| Crystal | Symmetry | System | Functional | Remark | Result |
|---|---|---|---|---|---|
| theta-aluminum(III) oxide | - | H_{i}-Va_{Al} pair, in its lowest form at each charge | r2SCAN meta-GGA | the supercell may bias an open shell's anisotropy; not checked against measurements | strain derivative of the formation energy in charge state 0 under tensile biaxial strain in the (001) plane 119 meV/%; formation energy change per unit tensile strain under [100] uniaxial stress, defect charge 0 -14 meV/% |
| β-trisilicon tetranitride | - | Va_{N}-Si_{N} pair, in its lowest form at each charge | DD-r²SCAN | the supercell may bias an open shell's anisotropy; not checked against measurements | formation energy shift per percent of tensile biaxial (001) strain, q = +1, at E_F = E_V -427 meV/%; lowest slope of formation energy vs. tensile strain among defect orientations, uniaxial stress along [100], charge +1, Fermi level at the valence band maximum -181 meV/%; formation energy change per unit tensile strain under [100] uniaxial stress, highest value over orientations, q = +1, E_F at the valence band maximum -92 meV/% |
| baddeleyite-type hafnium(IV) oxide | - | O_{i}-W_{Hf} pair, in its lowest form at each charge | HSE06 hybrid DFT | the supercell may bias an open shell's anisotropy; not checked against measurements | formation energy shift per percent of tensile biaxial (001) strain, q = -1, at E_F = E_V 118 meV/%; rate of change of formation energy with axial tensile strain, stress applied along [100] only, charge -1, electron chemical potential at the valence band maximum 70 meV/% |
| alpha-quartz silicon(IV) oxide | - | Mg_{Si}, in its lowest form at each charge | HSE06 hybrid DFT | the supercell may bias an open shell's anisotropy; not checked against measurements | formation energy shift per percent of tensile biaxial (001) strain, q = -1, at E_F = E_V -82 meV/%; lowest slope of formation energy vs. tensile strain among defect orientations, uniaxial stress along [100], charge -1, Fermi level at the valence band maximum -58 meV/%; formation energy change per unit tensile strain under [100] uniaxial stress, highest value over orientations, q = -1, E_F at the valence band maximum -5 meV/% |
| InGaZnO4 (indium gallium zinc oxide) | P2/m | N_{O}-Ga_{Zn} pair, with its cations ordered, in its lowest form at each charge | HSE06 hybrid DFT | the supercell may bias an open shell's anisotropy; not checked against measurements | formation energy shift per percent of tensile biaxial (001) strain, q = +1, at E_F = E_V 98 meV/%; rate of change of formation energy with axial tensile strain, stress applied along [100] only, charge +1, electron chemical potential at the valence band maximum 29 meV/% |
| bixbyite diindium trioxide | Ia-3 | O_{i}-O_{i} pair, in its lowest form at each charge | HSEsol | the supercell may bias an open shell's anisotropy; not checked against measurements | minimum dE_f/dε over defect orientations for biaxial tensile strain in the (001) plane, q = +1, E_F at the VBM -215 meV/%; maximum dE_f/dε over defect orientations for biaxial tensile strain in the (001) plane, q = +1, E_F at the VBM -183 meV/%; lowest slope of formation energy vs. tensile strain among defect orientations, uniaxial stress along [110], charge +1, Fermi level at the valence band maximum -134 meV/%; formation energy change per unit tensile strain under [110] uniaxial stress, highest value over orientations, q = +1, E_F at the valence band maximum -13 meV/% |
| beta-gallium sesquioxide | C2/m | C_{O}-C_{O} pair, in its lowest form at each charge | HSE06 hybrid DFT | the supercell may bias an open shell's anisotropy; not checked against measurements | formation energy shift per percent of tensile biaxial (001) strain, q = +1, at E_F = E_V -55 meV/%; rate of change of formation energy with axial tensile strain, stress applied along [100] only, charge +1, electron chemical potential at the valence band maximum 41 meV/% |